DFT results

At the optB88-vdW//rev-vdW-DF2 level, decomposition of adsorbed CHCCHCC to adsorbed CHCCHC and adsorbed atomic carbon on the Ir(100) surface (remark: not checked against measurements) shows a reaction energy (each species adsorbed separately) of -0.55 eV.